First-principles data

Within AM05, ordered PtPdGe₀.₅Si₁.₅ (Pm) is found to have an electronic DOS in a window of about ±0.4 eV centered on the Fermi energy of 0.265 states/eV per atom.

Within DFT (PBE), a Ti dopant on a Ga site (site 1 of 2) in defect chalcopyrite mercury gallium selenide (25% Ti-doped) is found to have a cell length a of 5.901 Å, a c-axis length of 11.18 Å, a ⟨dNN⟩ (dopant site, 4-fold coordination) of 2.466 Å and a change in cell volume per atom of 1.963 %.

Neutral Zr on the Ti site in ordered Zr₀.₅Ti₀.₅N (P4/mmm) (simulation box of 32 atoms) was studied in DFT (PBE), where its electronic DOS in a window of about ±0.4 eV centered on the Fermi energy equals 0.371 states/eV per atom.

Within r2SCAN meta-GGA, the (1 1 0) facet of AlN (aluminum nitride) (F-43m) (9.3 Å thick) is found to have an E_surf of 2.52 J m-2.

A 2D form of ordered In₀.₅Ga₀.₅S₀.₅Se₀.₅ (R3m) (thickness of 3 layers) was studied in r2SCAN+D4 (remark: doubtful), where its E_vac − E_VBM equals 5.11 eV.

Within DFT (PBEsol), B substituting for N (next to 3 Hf and 3 Nb) in Hf3ZrNb4N8 (P-6m2) (1 in 16) is found to have an electronic DOS in a window of about ±0.4 eV centered on the Fermi energy of 0.364 states/eV per atom.

ordered Na₀.₅Li₀.₅S (C2/m) was studied in PET-OMat-S (machine-learned potential), where its lowest zone-center optical phonon frequency (negative if imaginary) equals 68.89 cm^-1.

keatite (SiO2) (P43212) was studied in WC (remark: doubtful: it includes the strain energy of another functional's geometry), where its formation enthalpy equals -2.76 eV per atom. In the lab, SiO2 (low quartz, P3121) shows a formation enthalpy of -910.86 kJ/mol (298.15 K, fluorine combustion calorimetry).

Within DFT (PBEsol), an Al dopant on a Si site in GeSiN₂O (Cm) (16.7% Al-doped) is found to have a total spin moment ms of the cell of 0.979 μ_B and a maximum site-projected spin moment of 0.083 μ_B.

Bi2Sb2S3Te3 (Cm) was studied in PBE+D3(BJ), where its density equals 6.698 g/cc, its mean nearest-neighbor separation equals 2.859 Å and its mean interatomic distance between tellurium and its 3 nearest neighbouring atoms equals 3.084 Å.

Within DFT (PBEsol), neutral Li at an interstitial site in GaScO₃ (R3c) (simulation box of 40 atoms) is found to have a greatest distance moved by any host atom of 0.362 Å.

ordered GaTe₀.₂₅Se₀.₇₅ (P3m1) was studied in HSE06@PBE, where its calculated width of the largest electronic gap close to EF equals 1.222 eV and its calculated electronic gap between occupied and empty levels equals 1.222 eV.

Within PBE+D3(BJ), alpha-beryllium chloride is found to have a formation enthalpy of -1.48 eV per atom. In experiments on it, the formation enthalpy is -494 kJ/mol (SiS2 type).

Within PET-OMAD-S (machine-learned potential), ordered Mg₀.₂₅Zn₀.₇₅Se (P-43m) is found to have a volume per atom of 23.3 Å3/atom.

CuSnO₂ (P4/nmm) was studied in PET-OMAD-S (machine-learned potential), where its volume per atom equals 15.8 Å3/atom.

Within DFT (PBE), the (100) surface of La4BiSb (I4mm) (7.0 Å film) is found to have an electronic DOS in a window of about ±0.2 eV centered on the Fermi energy of 1.575 states/eV per atom.

Within BLYP+D3, ordered InSe₀.₅S₀.₅ (R3m) is found to have a formation enthalpy of -0.72 eV per atom.

Within DFT (PBEsol), the ordered Hf₀.₅Ti₀.₅O₂(0 0 1) surface (P-42₁m) (6.2 Å thick) is found to have a calculated E_gap of 3.38 eV. Measurements on Hf0.5Ti0.5O2 (orthorhombic, Pbcn) find an optical gap of 3.42 eV (film, annealed, indirect allowed transition, XPS Hf:Ti 0.38:0.62, optical absorption).

Within r2SCAN meta-GGA, Fe6Co4NiPt (C2/m) is found to have an electronic DOS in a window of about ±0.4 eV centered on the Fermi energy of 0.659 states/eV per atom, a DOS spin polarization near EF of -62.86 % and a maximum site-projected spin moment of 2.975 μ_B.

the AlCoRuNb(1 1 0) surface (P4mm) (4.3 Å thick) was studied in DFT (PBE) (remark: doubtful), where its electronic DOS in a window of about ±0.2 eV centered on the Fermi energy equals 0.822 states/eV per atom.

Ti3AlC (R-3m) was studied in r2SCAN meta-GGA, where its cell length a equals 5.894 Å and its c-axis length equals 7.216 Å.

Within r2SCAN meta-GGA, a Ru dopant on a Ni site in Cu3Au-type Pt₃Ni (1 out of 8) (remark: doubtful) is found to have a total spin moment ms of the cell of 13.91 μ_B.

Within DFT (PBEsol), the CdSiBi₂(1 1 0) surface (I-42d) (9.2 Å thick) is found to have an E_surf of 0.39 J m-2.

Within PET-OMat-S (machine-learned potential), a Ta dopant on a Zr site in Zr₂Hf₂CN₃ (R-3m) (1 out of 8) is found to have an energy of substitution of 1.76 eV.

Within r2SCAN+SOC, a thin (11-20)-oriented layer of TaSiC₂ (thickness: approx. 10 Å, indexing: ordered cell) is found to have an electronic DOS in a window of about ±0.2 eV centered on the Fermi energy of 0.202 states/eV per atom.

Within DFT (PBEsol), As substituting for N in MoN (P63/mmc) (1 in 16) is found to have an energy of substitution of 4.30 eV.

Within DFT (PBEsol), the Mo₄Nb₃(1 1 0) surface (C2/m) (8.7 Å thick) is found to have a WF of 4.33 eV.

A 2D form of ordered In₀.₅Ga₀.₅Se (R3m) (number of layers: 1) was studied in PBE+D3(BJ), where its energy of cleavage equals 0.31 J m-2.

Within DFT (PBE), a neutral Ge-on-Si antisite in Ti3Co3GeSi2 (P31m) (27-atom cell) (remark: doubtful) is found to have a total spin moment ms of the cell of 0.270 μ_B.

The neutral As self-interstitial in zinc-blende indium arsenide (32-atom simulation cell, As-rich chemical potentials) was studied in r2SCAN meta-GGA (remark: doubtful: it includes the strain energy of another functional's geometry), where its defect formation energy equals 3.00 eV.

An Al dopant on a Ge site (site 1 of 3) in ordered Ge₀.₃Si₀.₇ (Cm) (1 out of 9) was studied in SevenNet-l3i5 (machine-learned potential), where its energy of substitution equals 0.27 eV.

Within PBE+D3(BJ), a 2D form of Bi₂SSeTe (R3m) (thickness of 3 layers) (remark: doubtful) is found to have a conduction band minimum below the vacuum level of 5.57 eV.